Calculated properties

otherwise H-covered AlN(0001), reaction NH2* + H* → NH3(g) (recombinative desorption) at two neighbouring top atoms (Al-NH2 and Al-H), H on three top atoms in four, 1.00 nm² cell; r²SCAN+rVV10 (remark: not checked against measurements; the path was followed in a higher electronic state; the surface rearranged as it relaxed); reaction energy (to the adsorbed products, before desorption) 1.81 eV; energy change on desorption of the product molecule (adsorbed → gas) 2.40 eV
amorphous Si3N4 with surface densities of 4.3 NH2 and 4.3 NH per nm², reaction N-H* + Ru(cymene)(chd) → N-Ru(chd)(cymene·H)* (Ru(cymene)(chd) = (1,3-cyclohexadiene)(p-cymene)ruthenium), 1.16 nm² cell; HSE06-D3(BJ)//r²SCAN+rVV10 (remark: not checked against measurements; its edge-sharing tetrahedra may be unusually reactive; one patch of a glass that a learned potential made; the slab has a lower form); ΔE, separated reactants → adsorbed products 0.32 eV
decomposition of surface-bound CH2C to surface-bound CHC and hydrogen adatom on Mo(110); rev-vdW-DF2 (remark: not checked against measurements); ΔE of reaction with adsorbates at infinite separation -0.94 eV
the reaction Ni(CH3N(CH3)CH2C(CH3)O)(dmap)* → Ni(dmap)* + CH3N(CH3)CH2C(CH3)O* on Al/Ni-terminated NiAl(110), dmap: 1-dimethylamino-2-propoxide; rev-vdW-DF2 (remark: this method puts whole depositions too far uphill); ΔE of reaction with adsorbates at infinite separation -0.23 eV